Simulation summary

When the band of the O-H stretch of OH bonded to Si (2 modes per cell) at the reacting site after the step O-HfBr3* + H2O → O-HfBr2(OH)* + HBr (earlier: HfBr4 binds at O-H and loses Br as HBr) on α-cristobalite SiO2(101) with a single-silanol density of 4.9 nm⁻² (1.6 nm² surface cell) is calculated with r²SCAN+rVV10 (remark: not checked against measurements; the product may have lower forms), the infrared intensity I⊥ (per cell, field perpendicular to the surface plane) is 17 km/mol.
We ran r²SCAN+rVV10 on the band of the symmetric Mo-F stretch of F bonded to Mo (one mode per cell) at the reacting site after the step O-MoF5* + H2O → O-MoF4(OH)* + HF (earlier: MoF6 binds at O-H and loses F as HF) on hydroxylated monoclinic HfO2(-111), with 2.3 terminal OH and 2.3 bridging OH per nm² (1.3 nm² cell) (remark: not checked against measurements; other bonds also changed, which the equation doesn't show; the product may have lower forms) and found that its infrared intensity I⊥ (per cell, field perpendicular to the surface plane) is 81 km/mol.
When the band of the antisymmetric deformation of SnH3 bonded to Ge (2 modes per cell) at the reacting site after the step SnH4(g) → SnH3* + H* (at neighbouring atoms of two dimers in one row (bare Ge and bare Ge)) on bare Si(001)-2×1 (2.4 nm² surface cell) is calculated with PBEsol (remark: not checked against measurements; the product may have lower forms), the infrared intensity I⊥ (per cell, field perpendicular to the surface plane) is 1.0 km/mol.
We ran r²SCAN+rVV10 on the band of the antisymmetric N-H stretch of weakly hydrogen-bonded NH2 bonded to Hf and Si (mixed with the N-H stretch of weakly hydrogen-bonded NH bonded to two Si; one mode per cell) at the reacting site after the step N-H* + Hf(NMe2)4 → N-Hf(NMe2)3* + HNMe2 on β-Si3N4(0001) with 6.0 NH2 and 6.0 NH per nm² (1.5 nm² cell) (remark: not checked against measurements; the product may have lower forms) and found that its infrared intensity I⊥ (per cell, field perpendicular to the surface plane) is 4.8 km/mol.
When the band of the antisymmetric N-H stretch of NH2 bonded to two Mo (2 modes per cell) at the reacting site after the step N2H4 → NH2* + NH2* (N2H4 dissociates at its N-N bond) on bare molybdenum (110) substrate (1.1 nm² surface cell) is calculated with rev-vdW-DF2 (remark: not checked against measurements; the product may have lower forms), the infrared intensity I⊥ (per cell, field perpendicular to the surface plane) is 0.9 km/mol.
We ran r²SCAN+rVV10 on the band of the C-H stretch of CH bonded to two C and two Ru (2 modes per cell) at the reacting site after the step RuCp2 → C10H9Ru* + H* (RuCp2 dissociates at a C-H bond of a ring) on bare ruthenium (0001) substrate (1.0 nm² surface cell) (remark: not checked against measurements; the product may have lower forms) and found that its infrared intensity I⊥ (per cell, field perpendicular to the surface plane) is 0.4 km/mol.
We ran PBEsol on the band of the antisymmetric Zn-O stretch of O bonded to Al and two Zn (mixed with the skeletal bend at Al bonded to two Cl and two O; one mode per cell) at the reacting site before the step O-AlCl2* + H2O → O-AlCl(OH)* + HCl (earlier: AlCl3 monomer binds at O-H and loses Cl as HCl) on amorphous InGaZnO4 with 6.9 OH per nm² (1.2 nm² cell) (remark: not checked against measurements; one small patch, and a learned potential made the glass) and found that its infrared intensity I⊥ (per cell, field perpendicular to the surface plane) is 0.1 km/mol.
When the band of the O-H stretch of OH bonded to Al (one mode per cell) at the reacting site after the step O-H* + MoO2Cl2 → O-MoO2Cl* + HCl on AlN(10-10) with all Al on-top sites singly occupied by OH and all N on-top sites by H (0.9 nm² surface cell) is calculated with r²SCAN+rVV10 (remark: not checked against measurements; the product may have lower forms), the infrared intensity I⊥ (per cell, field perpendicular to the surface plane) is 19 km/mol.
When the band of the rock of CH3 bonded to N (mixed with the rock of CH3 bonded to C; N-C stretch of CH2 bonded to C and N; the higher in wavenumber of 2 such; 6 modes per cell) at the reacting site after the step Hf(NEtMe)4 → Hf(NEtMe)3* + NEtMe* on bare Ge(100), with buckled dimers (p(2×2)) (1.3 nm² cell) is calculated with PBEsol (remark: not checked against measurements; another conformer than in r2SCAN+rVV10; the product may have lower forms; rough, from few k-points), the integrated IR absorption intensity per cell, summed over both in-plane polarisations is 370 km/mol.
When the band of the antisymmetric Co-O stretch of O bonded to three Co (2 modes per cell) at the reacting site after the step MoO2Cl2 → MoOCl2* + O* on bare cobalt (0001) substrate (0.8 nm² surface cell) is calculated with rev-vdW-DF2 (remark: not checked against measurements; the product may have lower forms), the infrared intensity I⊥ (per cell, field perpendicular to the surface plane) is 0.0 km/mol.
When the band of the symmetric Si-C stretch of CH3 bonded to Si (one mode per cell) at the reacting site after the step O-H* + SiMe3Cl → O-SiMe3* + HCl on hydroxylated α-Al2O3(0001), with 15.3 bridging OH per nm² (1.4 nm² cell) is calculated with PBEsol (remark: not checked against measurements; the product may have lower forms; less sure, as it couples to atoms that were held), the infrared intensity I⊥ (per cell, field perpendicular to the surface plane) is 30 km/mol.
When the band of the bend of CH bonded to two C and Cu (mixed with the C-C stretch of CH bonded to two C and Cu; the 4th highest in wavenumber of 8 such; 2 modes per cell) at the reacting site after the step RuCp2 → Ru(C5H5)* + C5H5* on bare copper (111) substrate (0.9 nm² surface cell) is calculated with r²SCAN+rVV10 (remark: not checked against measurements; the product may have lower forms), the infrared intensity I⊥ (per cell, field perpendicular to the surface plane) is 0.0 km/mol.